Simulation summary

PBEsol on HSE06 geometries predicts that F on the O site paired with Mg on the In site (FO–MgIn) in cubic In₂O₃ (charge +1, spin 1/2, on the In site with 6 O at a mean 2.18 Å, about C1 symmetry, nucleus: In with 5 O at 2.08 to 2.19 Å, 2.57 Å from the atom with the most spin) (remark: the isotropic part lacks core polarization) has an isotropic ¹¹⁵In hyperfine coupling a of -129 MHz and an axial ¹¹⁵In hyperfine coupling b (A∥ = a + 2b) of 1.05 MHz.